Calculated properties

HSE06+D3(BJ) run on H interstitial near the amorphous HfO2/monolayer WSe2 interface, 5.6 Å into the amorphous HfO2 from interface 2, bonded to 1 O at charge +1, bonded to 3 Hf at charge -1 (remark: one site in one model; shallow levels aren't counted) finished: stable defect charge at EF = EV of 1L-WSe2 = 1 e, ground-state defect charge q with εF at the monolayer WSe2 conduction-band minimum = -1 e